{"formula": "Ta4MoIr3", "sg": "#139", "xc": "DFT (PBEsol)", "calculated bandgap [eV]": 0.00}
{"formula": "Ca4Co3Ir3Pb2", "sg": "#166", "case": "+1% biaxial strain in the (0001) plane", "xc": "DFT (PBEsol)", "calculated bandgap [eV]": 0.00}
{"formula": "NbCu3", "sg": "#139", "case": "on the lattice of NbPd3", "xc": "DFT (r2SCAN)", "calculated bandgap [eV]": 0.00}
{"formula": "Ba5YC6", "sg": "C2/m", "case": "at 3 GPa", "xc": "TM", "calculated bandgap [eV]": 0.00}
{"formula": "Sc5Pt4Sn", "sg": "#123", "case": "+2.4% uniaxial strain along [100]", "xc": "hybrid DFT (HSE06)", "calculated bandgap [eV]": 0.00}
{"formula": "C20H13Br2Sb", "sg": "#2", "xc": "rVV10", "remark": "doubtful: it relaxed to a cell whose proportions differ from the given one's by over 8%", "calculated bandgap [eV]": 2.79}
{"formula": "Na2FeGeS4", "sg": "#5", "case": "spins parallel", "xc": "hybrid DFT (HSE06)", "calculated bandgap [eV]": 2.64}
{"formula": "Y4Au4SiGe3", "sg": "#8", "case": "-2.4% biaxial strain in the (010) plane", "xc": "hybrid DFT (HSE06)", "calculated bandgap [eV]": 0.00}
{"formula": "W2RuPt", "sg": "#123", "xc": "hybrid DFT (HSE06)", "calculated bandgap [eV]": 0.00}
{"formula": "L12 FePd3", "sg": "Pm-3m", "case": "-2.4% uniaxial strain along [110]", "xc": "HISS", "calculated bandgap [eV]": 0.00, "measured": "unstrained FePd3 (Pm-3m): band gap = 0 eV (a metal, no gap)"}
{"formula": "Ca4Au2S", "sg": "#11", "xc": "hybrid DFT (HSE06)", "calculated bandgap [eV]": 0.00}
{"formula": "Ca3CdO4", "sg": "Pmmm", "xc": "r²SCANh", "calculated bandgap [eV]": 3.55}
{"formula": "Co3RuAg6Cu6", "sg": "Pm", "case": "+1% uniaxial strain along [100]", "xc": "hybrid DFT (HSE06)", "calculated bandgap [eV]": 0.00}
{"formula": "Cu2CdSiS3Se", "sg": "#8", "xc": "evGW0@r²SCAN", "calculated bandgap [eV]": 1.68}
{"formula": "RuPtCu2Al2", "sg": "#42", "xc": "DFT (PBEsol)", "calculated bandgap [eV]": 0.00}
{"formula": "Pb3Sc2O6", "sg": "#139", "xc": "DD-RSH-CAM", "calculated bandgap [eV]": 2.51}